Computed values

La2InAlO6 (P21/c); HSE06; computed E_gap 5.73 eV
Ni2MnIn (Fm-3m); r2SCAN; density 8.69 g/cm^3; formation energy with respect to competing phases 51 meV atom⁻¹; cohesive energy 3.93 eV per atom; N(E_F) 0.86 per eV per atom
ZnGeO3 (Pnma); r2SCAN; computed E_gap 2.76 eV
La4RhSn4(20-1) surface (C2/m); r2SCAN; surface energy per unit area 0.62 J/m²
BeF2 (C2/m); r2SCAN+rVV10; magnetization M 0.00 μB per atom
CuMgTeSe3O10 (P1); r2SCAN+U+rVV10; bulk elastic modulus 36 GPa
Ge5O(AsO4)6 (R-3c); r2SCAN+rVV10; energy separation to the next conduction band at the CBM 0.61 eV; smallest energy separation to the next band among states near the valence band maximum 0.00 eV; m_h* along the lightest direction 6.04 m0; splitting between the spin-up and spin-down valence band maxima 0.00 eV; VB1–VB2 splitting at the VBM 0.00 eV
Hf2TaC3 (P-3m1); r2SCAN; shear modulus 217 GPa; Young's modulus 516 GPa
ordered Hf0.5Zr0.5O2 (C2/m); HSE06; computed E_gap 6.16 eV
KS9 (P2_1); r2SCAN+rVV10; formation energy per atom -0.22 eV per atom
Hf5Ge2N4 (P-6m2); r2SCAN; formation energy per atom -1.42 eV per atom
Zn2P2O7 (C2/c); r2SCAN; magnetization M 0.00 μB per atom
Ti2IrO6 (P4_2/mnm); r2SCANh; maximum on-site magnetic moment 0.47 μB; μ_0M_s 0.00 T; energetic preference for ferromagnetism over the lowest-lying alternative ordering -11 meV per magnetic atom
PtGe4 (Ccce), (010) surface; RPBE (remark: on (010), with the saddle 0.62 eV below the gas); DFT-RPBE O2 dissociation barrier starting from the gas-phase molecule 0.00 eV
K2NiF4-type Ba2RuO4; r2SCAN; bulk elastic modulus 121 GPa
In8Ga3AlAs12(010) surface (P1); r2SCAN; surface energy per unit area 0.61 J/m²
SrSc3O5(132) surface (Cmcm); r2SCAN; workfunction 2.56 eV
LaBO3 (C2/c); HSE06; computed E_gap 6.58 eV
Ca2(O2)(OH)2 (R-3m); r2SCAN; average volume per atom 11.9 Å³ per atom
KZr2V3O12 (R-3c); HSE06; computed E_gap 4.36 eV
MoGeSi (Pnma), (201) surface; r2SCAN; workfunction 4.67 eV
InBH4 (F-43m); r2SCAN+rVV10; average volume per atom 12.4 Å³ per atom
NaLi5Cu3Sn3 (P3m1); r2SCAN; shear modulus 28 GPa; Young's modulus 69 GPa
La2Pt2O7 (Fd-3m); r2SCAN; density 8.85 g/cm^3; cohesive energy 5.66 eV per atom
Ni7Pd3Au2 (P-1), (001) surface; r2SCAN; surface energy per unit area 1.01 J/m²
Ag5MgBeAl5Te12 (C2); HSEsol; formation energy per atom -0.50 eV per atom
HfTa2Nb2W12Os2 (R-3m); r2SCAN; bulk elastic modulus 286 GPa
RbAlGeO4 (P31c), ion: Cu, by: interstitial, directions: 1; r2SCAN (on a learned potential's structures, which DFT didn't relax again where its forces were small, with any size correction from that potential's own relaxations) (remark: here with no correction for the supercell's size); diffusion barrier of interstitial copper along the most favourable path 1.08 eV
Rb13K4CuC18O18N18 (C2); r2SCAN; formation energy per atom -1.07 eV per atom
CaSb2O4 (C2/m), N substituting for O; r2SCAN+rVV10, against HSE06's band edges; acceptor level above the VBM 1.14 eV; energy depth of the deepest N-related level 1.14 eV
Ta2OsAu (P4/nmm); r2SCAN; density 18.41 g/cm^3; formation energy with respect to competing phases 60 meV atom⁻¹; cohesive energy 7.03 eV per atom; N(E_F) 0.65 per eV per atom
Y2Hf3 (Cmcm); r2SCAN; bulk elastic modulus 60 GPa